Simulation summary

[r2SCAN+rVV10] 2H-WTe2 (space group P63/mmc), sheet, 1 layer: electron affinity = 3.70 eV
[HSEsol] Ge2As2Te5 (space group P-3m1), neutral v_Ge, 36 atoms per supercell: calculated largest eigenvalue gap in the neighborhood of the Fermi level = 0.684 eV, calculated occupied-unoccupied gap = 0.000 eV
[PBE] TiMoSi4 (space group F222), (110) surface, 8.2 Å thick: avg. NN distance rNN = 2.489 Å, slab thickness between the outermost nuclei = 7.332 Å, shortest interatomic distance d_min = 2.425 Å
[PBEsol] Ni2Ge (space group P63/mmc), (11-20) surface, 4.0 Å thick: surface energy γ = 1.63 J m⁻²
[PBE+D3] β-Si3N4 (space group P63/m), C substituting for N (site 2 of 2), 1 in 16: calculated largest eigenvalue gap in the neighborhood of the Fermi level = 2.981 eV, calculated occupied-unoccupied gap = 0.657 eV [experiment: undoped Si3N4 (amorphous): band gap 5.0 eV (stoichiometric)]
[HSE06] MnSeO3 (space group Pnma) (remark: not the ground state): net spin moment = 1.00 μB per atom
[MACE-MPA-0 (machine-learned potential)] CrSbS3 (space group P3m1) (remark: doubtful: it includes the strain energy of another functional's geometry): E_form = -0.30 eV per atom
[PBEsol] TaNb2N3 (space group Cm): a-axis lattice constant = 7.651 Å, lattice constant b = 2.931 Å, lattice parameter c = 5.828 Å
[LDA] SiTe2 (space group P-3m1), two-dimensional crystal, layer number N = 1: cleavage energy = 0.20 J m⁻²
[PBEsol] Li2AgP (space group P63/mmc), (0001) surface, 7.6 Å thick: vacuum work function = 1.98 eV
[vdW-DF-C09] Co, (0001) thin film, ca. 14 Å thick, outermost cobalt exchanged for silver: vacuum work function = 4.94 eV
[PBE] MoGeSi (space group I4mm), Sb substituting for Ge, 1 in 9: DOS within ~0.4 eV of EF = 0.197 states/eV per atom
[r2SCAN] WMo7N8 (space group Pmm2), neutral N_i, 32-atom cell, chemical potentials of the pure elements: E_form = 3.04 eV
[PBE] MnTe (space group P-3m1), Zn_Mn, (0001)-oriented, in-plane biaxial strain of -3%, 1 of 18 sites doped: DOS within ~0.4 eV of EF = 0.304 states/eV per atom, spin polarization P close to the Fermi level = 1.54 %, cell spin magnetic moment = 4.928 μB, max. atomic spin moment ms = 3.968 μB
[PBE] NaYF4 (space group R-3m), (11-20) surface, 3.9 Å thick: electron affinity = 1.76 eV
[r2SCAN+rVV10] HfZrS3Te (space group P3m1), neutral v_Zr, 24-atom cell, chemical potentials of the pure elements (remark: doubtful: it includes the strain energy of another functional's geometry): E_form = 5.11 eV